First-principles data

AlH(EtCp) adsorbed on Al-terminated NiAl(100) by r2SCAN+rVV10//rev-vdW-DF2 (remark: the same calculation in rev-vdW-DF2 missed its lab check; an adsorbate's ring lies on the surface, and has nearly left its metal; some starts fell apart, so it may be short-lived) => formation energy (reference species: Al(s), CH4(g), H2(g)) 5.52 eV